DFT results

Sr4CrFeO6 (strontium chromium iron oxide) in C2/m / r2SCANh / maximum local spin moment: 3.545 Bohr magnetons
NpF3 (neptunium fluoride) in P6_3/m / HISS / maximum local spin moment: 3.537 Bohr magnetons